Computed values

Calculations on Tl4SiGe3P4 (Cm) with DFT-PBEsol yield an E_f of 0.17 eV/atom. With DFT-HSE06, we obtain for CsRbHgGeSe4 (I222, No. 23) an E_f of -0.79 eV/atom. Calculations on ordered Cd0.2Mg0.8S0.8Se0.2 (R3m, No. 160) with DFT-PBEsol yield an E_f of -1.23 eV/atom. Calculations on Sc2Ni3Pt (R-3m) with LAK (remark: doubtful: it includes the strain energy of another functional's geometry) yield an E_f of -0.62 eV/atom. With PET-OMAD-S (machine-learned potential), we obtain for AgCuIn (I4mm, No. 107) an E_f of 0.03 eV/atom. With DFT-r2SCAN, we obtain for Mn2InB2 (Cmmm, No. 65) an E_f of -0.03 eV/atom. Calculations on CsPdI3 (C2/m, No. 12) with DFT (LDA) yield an E_f of -1.06 eV/atom. Calculations on NaCuC2 (P4/mmm, No. 123) with vdW-DF3-opt2 yield an E_f of 0.33 eV/atom. Calculations on CaMg2PAs (P3m1) with DFT-HSE06 yield an E_f of -1.07 eV/atom. Calculations on RbCdSbF6 (P312, No. 149) with SevenNet-0 (machine-learned potential) yield an E_f of -2.36 eV/atom. Calculations on In4Bi3P (P-43m) with PET-OMAD-S (machine-learned potential) yield an E_f of 0.03 eV/atom. With DFT (LDA), we obtain for LaAuSn (P6_3/mmc, No. 194) an E_f of -0.88 eV/atom.